At the rev-vdW-DF2 level, MoF6 on p(2×1)-O/W(110), 0.5 ML O in threefold hollows (intact molecule, surface coverage 0.88 nm^-2) (remark: at best metastable, as a reacted form is lower in r2SCAN+rVV10) shows a d_min(F_ads-W_surf) of 2.16 Å.